Simulation summary

compound, symmetry, system, method, remark, (−1/−2) defect level above the top of the valence band [eV], (−1/−2) defect level below the bottom of the conduction band [eV]
Si2CN4, Aea2, "B on N's site, on the 8b site with 1 C neighbours at a mean 1.21 Å", DD-RSH-CAM, the carriers may be the host's own; a charge may not be stable, 5.83, 1.63